First-principles data

Sr2GaSbO6 (I4/m) by a calculation of effective masses (r2SCAN on HSE06's structure, without spin-orbit coupling) → average hole effective mass (r2SCAN) 1.75 m_e, m*<sub>DOS</sub>,e 0.30 m_e, minimum directional electron effective mass 0.28 m_e, effective electron mass m<sub>n</sub>* in the direction of largest mass 0.32 m_e, CB to CB+1 separation ΔE at the CBM k-point 3.88 eV, hole density-of-states effective mass 6.96 m_e
LaInS<sub>2</sub> (R-3m) by r2SCAN → average hole effective mass (r2SCAN) 0.41 m_e, m*<sub>DOS</sub>,e 3.93 m_e, minimum directional electron effective mass 1.43 m_e, effective electron mass m<sub>n</sub>* in the direction of largest mass 2.26 m_e, CB to CB+1 separation ΔE at the CBM k-point 0.27 eV, hole density-of-states effective mass 0.42 m_e
Be4P2Te (I-4m2) by a calculation of effective masses (r2SCAN on HSE06's structure, without spin-orbit coupling) → average hole effective mass (r2SCAN) 0.28 m_e, m*<sub>DOS</sub>,e 0.39 m_e, minimum directional electron effective mass 0.23 m_e, effective electron mass m<sub>n</sub>* in the direction of largest mass 1.28 m_e, CB to CB+1 separation ΔE at the CBM k-point 0.40 eV, hole density-of-states effective mass 0.80 m_e
hexagonal Li2O2 (P63/mmc) by a calculation of effective masses (r2SCAN on HSE06's structure, without spin-orbit coupling) → average hole effective mass (r2SCAN) 3.88 m_e, m*<sub>DOS</sub>,e 1.32 m_e, minimum directional electron effective mass 0.41 m_e, effective electron mass m<sub>n</sub>* in the direction of largest mass 2.49 m_e, CB to CB+1 separation ΔE at the CBM k-point 2.55 eV, hole density-of-states effective mass 10.17 m_e